{"compound": "trigonal YScGaN3", "space_group": "P3m1, no. 156", "method": "DFT (LDA)", "density ρ [g/cm^3]": 6.002, "⟨dNN⟩ [Å]": 2.220, "lattice parameter a [Å]": 3.207, "c-axis lattice parameter [Å]": 7.628, "mean distance between the gallium site and the 6 closest atoms [Å]": 2.180}
{"compound": "tetragonal Pt5CdAs", "space_group": "P4/mmm, no. 123", "system": "in the unit cell of Pt5InAs", "method": "DFT-PBE", "⟨dNN⟩ [Å]": 2.637, "mean distance between the cadmium site and the 12 closest atoms [Å]": 2.876}
{"compound": "Na9Pb4", "space_group": "Cmcm", "method": "r2SCAN+rVV10", "atomic volume [A^3/atom]": 28.6}
{"compound": "tetragonal Co2PdPtCu4", "space_group": "P4mm, no. 99", "system": "(001) plane strained biaxially by +1.5%, remaining dimensions unchanged", "method": "DFT-PBE", "magnetic moment per atom [Bohr magnetons per atom]": 0.49}
{"compound": "trigonal Sc2AlN3", "space_group": "P-3m1, no. 164", "method": "SCAN", "calculated direct gap Eg,dir [eV]": 2.361}
{"compound": "2H-SnS2", "space_group": "P-3m1", "system": "-2.4% biaxial strain in the (0001) plane", "method": "PBE+D3(BJ)", "lattice parameter a [Å]": 3.579, "c-axis lattice parameter [Å]": 5.916, "density ρ [g/cm^3]": 4.625, "⟨dNN⟩ [Å]": 2.559, "distance from tin to the closest atom in its first coordination shell [Å]": 2.559, "longest center-to-vertex distance in the Sn coordination polyhedron [Å]": 2.559, "experiment": "unstrained SnS2 (CdI2 type, P-3m1): a = 3.649, c = 5.902 Å (single crystal, X-ray diffraction); unstrained SnS2 (berndtite, P-3m1): density = 4.5 g/cm³ (synthetic)"}
{"compound": "hexagonal Al3Ta3N8", "space_group": "P-6, no. 174", "system": "under 15 GPa", "method": "DFT (LDA)", "atomic volume [A^3/atom]": 12.4}
{"compound": "monoclinic CuInBr4", "space_group": "C2/m, no. 12", "system": "under 1 GPa", "method": "PBE+D3(BJ)", "calculated energy band gap [eV]": 0.39}
{"compound": "orthorhombic HfPtSi", "space_group": "Pnma, no. 62", "system": "under biaxial strain of +1.2% in the (001) plane", "method": "PET-MAD-S 1.6 (machine-learned potential)", "elastic strain energy [meV per atom]": 4.204, "mean in-plane stress σ∥ (positive = tensile) [GPa]": 3.446}
{"compound": "tetragonal Sr2IrPdO6", "space_group": "I4/m, no. 87", "system": "in the unit cell of Sr2IrNiO6", "method": "DFT-PBE", "D(E) averaged from about 0.2 eV below to about 0.2 eV above EF [states/eV per atom]": 0.464, "spin polarisation near the Fermi level [%]": -47.93, "largest single-site spin moment (m_max) [μB]": 0.982}
{"compound": "monoclinic Ta5TiC6", "space_group": "C2/m, no. 12", "system": "under biaxial strain of +1.2% in the (001) plane", "method": "DFT-PBEsol", "longest center-to-vertex distance in the Ti coordination polyhedron [Å]": 2.224, "lattice strain perpendicular to the (001) planes [%]": -0.779}
{"compound": "tetragonal SrPbZrTiO6", "space_group": "I-4, no. 82", "method": "DFT (r2SCAN)", "calculated direct gap Eg,dir [eV]": 3.015}
{"compound": "orthorhombic CrW", "space_group": "Cmmm, no. 65", "method": "DFT (LDA)", "D(E) averaged from about 0.2 eV below to about 0.2 eV above EF [states/eV per atom]": 0.686, "mean Fermi velocity ⟨vF⟩ [10⁵ m/s]": 5.490}
{"compound": "tetragonal ordered Hf0.25Zr0.5Ti0.25S2", "space_group": "I-42m, no. 121", "method": "DFT-PBE", "calculated direct gap Eg,dir [eV]": 0.738}
{"compound": "trigonal Mg3As2", "method": "DFT-PBEsol", "minimum optical phonon frequency ω_min at the Γ point (imaginary modes negative) [1/cm]": 108.4}
{"compound": "tetragonal ordered In0.5Ga0.5N", "space_group": "P-4m2, no. 115", "method": "PBE+D3(BJ)", "remark": "without LO-TO splitting", "maximum zone-center phonon frequency (no LO-TO splitting) [1/cm]": 606}